Simulation summary

- BiSb3Se6, 2D slab: DFT-HSE06 (remark: doubtful: the cells may differ in a second way, such as a distortion that only some of them made, so their differences needn't come from the stated change) ionization potential (IP) 5.63 eV
- MgSnO2, sheet: DFT-PBEsol (remark: doubtful) ionization potential (IP) 3.69 eV
- HfZrTiSe6, sheet, +1.5% biaxial strain in its plane: WC ionization potential (IP) 5.49 eV
- ZrS2, sheet, +0.75% biaxial strain in its plane: DFT-PBEsol ionization potential (IP) 6.42 eV
- TiSeTe, 2D slab: DFT-r2SCAN (remark: doubtful) ionization potential (IP) 5.46 eV
- BSb, 2D slab: DFT-PBEsol ionization potential (IP) 4.57 eV
- Ti2Se3S, 2D slab, +1.5% biaxial strain in its plane: DFT-r2SCAN ionization potential (IP) 6.64 eV
- WMoSe4, 2D slab: PBE0@PBE ionization potential (IP) 5.74 eV